AlB4N3P2 (Imm2)
functional: AFQMC
cohesive energy of the solid: 5.293 eV per atom